Calculated properties

Within HSE06@PBE, Cd2BiTaO6 [R-3] (-1% biaxial strain in the (0001) plane) is found to have a computed min. direct gap of 3.200 eV. Within PBE, Cd4Zn2S3Se3 [P3m1] (+0.75% biaxial strain in the (0001) plane) is found to have a lattice parameter a of 4.199 Å, a unit-cell edge length c of 20.52 Å, a theoretical density of 4.842 g/cc, an average nearest-neighbor distance ⟨d_NN⟩ of 2.529 Å, a shortest S–X distance (X in the first shell) of 2.358 Å and a largest S–ligand distance in the first coordination shell of 2.573 Å. An isolated sheet of boron antimonide (BSb) (+2.4% biaxial strain in its plane) was studied in HSE06, where its electron affinity equals 4.20 eV. Pd3In2PCl [R3m] was studied in PBEsol, where its E_form equals -0.46 eV atom⁻¹.